DFT results

| Formula | Space group | System | Functional | Remark | Result |
|---|---|---|---|---|---|
| ordered Sc0.125Al0.875N | Cm | Zn substitutional on Sc, ordered alloy | DD-RSH-CAM | a further charge may be stable; this method missed its lab check | highest stable charge 0.00 e; lowest stable charge -1 e |
| monoclinic ZrO2 | P21/c | F on O's site, on the 4e site with 3 Zr + 1 O neighbours at a mean 2.21 Å | HSE06 | a lower state may be missing; a further charge may be stable; this method missed its lab check | highest stable charge 1 e; lowest stable charge 0.00 e |
| α-GeTe | - | Li substitutional on Ge | DD-RSH-CAM | this method missed its lab check | highest stable charge 0.00 e; lowest stable charge -1 e |
| tetragonal perovskite PbTiO3 | - | As substitutional on Ti | DD-RSH-CAM | this method missed its lab check | highest stable charge 1 e; lowest stable charge -1 e |
| α-SnO | P4/nmm | Re substitutional on Sn | HSE06 | a charge may not be stable; this method missed its lab check | highest stable charge 1 e; lowest stable charge 0.00 e |
| monoclinic HfO2 | P21/c | Si substitutional on O, Wyckoff position 4e, coordinated by 3 Hf and 1 O at an average distance of 2.19 Å | DD-RSH-CAM | - | highest stable charge 6 e; lowest stable charge -4 e |
| CuAu-I Ga0.5Al0.5As | - | P substitutional on Al, ordered alloy | DD-RSH-CAM | - | highest stable charge 2 e; lowest stable charge -1 e |
| rhombohedral Sb2Te3 | - | interstitial B atom | HSE06 | a charge may not be stable; a lower state may be missing; this method missed its lab check | highest stable charge 3 e |
| Ta3N5 | Cmcm | F on N's site, on the 8f site with 3 Ta neighbours at a mean 2.01 Å | HSE06 | a further charge may be stable | highest stable charge 2 e; lowest stable charge 0.00 e |
| ordered Ge0.25Si0.75 | P-4m2 | Ir substitutional on Si, ordered alloy, 1c site with 4 Si nearest neighbors at an average distance of 2.36 Å | HSE06 | this method missed its lab check | highest stable charge 1 e; lowest stable charge -1 e |
| an adatom of Mo on free-standing monolayer 2H-WSe2 | - | - | HSE06 | - | highest stable charge 1 e; lowest stable charge 0.00 e |
| YAl3N4 | Cm | interstitial Mg atom, ordered alloy | DD-RSH-CAM | a lower state may be missing; a further charge may be stable; this method missed its lab check | highest stable charge 2 e; lowest stable charge 0.00 e |
| ZnSe | - | interstitial Cu atom | HSE06 | a lower state may be missing; this method missed its lab check | highest stable charge 1 e; lowest stable charge 0.00 e |
| c-BP | - | Sn substitutional on P | HSE06 | a further charge may be stable; not checked against measurements | highest stable charge 0.00 e; lowest stable charge -1 e |
| B-Nb2O5 | C2/c | Al on Nb's site | r²SCAN with HSE06 band edges | a further charge may be stable | highest stable charge 0.00 e; lowest stable charge -2 e |
| rutile MgF2 | P42/mnm | interstitial Cu atom | DD-RSH-CAM | a lower state may be missing; the carriers may be the host's own; a charge may not be stable; a further charge may be stable; this method missed its lab check | highest stable charge 3 e |
| BiSbTe3 | P2/m | Zr substitutional on Bi, ordered alloy | HSE06 | a further charge may be stable; this method missed its lab check | highest stable charge 1 e; lowest stable charge 0.00 e |
| wurtzite ZnO | P63mc | Si on Zn's site | r²SCAN with HSE06 band edges | a further charge may be stable | highest stable charge 2 e; lowest stable charge 0.00 e |
| AlSb | F-43m | Zr on Al's site | HSE06 | this method missed its lab check | highest stable charge 1 e; lowest stable charge -1 e |
| Zn2SnO4 | P4122 | B substitutional on Zn, Wyckoff 4a site, 6-fold coordinated by O, mean neighbour distance 2.13 Å | HSE06 | a further charge may be stable; this method missed its lab check | highest stable charge 1 e; lowest stable charge 0.00 e |
| 2H-WS2 | - | interstitial Ru atom | r²SCAN+rVV10 with HSE06 band edges | a lower state may be missing; a charge may not be stable | highest stable charge 2 e; lowest stable charge -2 e |
| α-quartz SiO2 | - | Ir substitutional on Si | HSE06 | a charge may not be stable; a further charge may be stable; the carriers may be the host's own | highest stable charge 2 e |
| cubic SrTiO3 | Pm-3m | Fe on Ti's site | HSE06 | the carriers may be the host's own; a charge may not be stable; a further charge may be stable; this method missed its lab check | highest stable charge 2 e |
| 3C-SiC | - | Sc substitutional on C | HSE06 | a charge may not be stable; not checked against measurements | highest stable charge 4 e |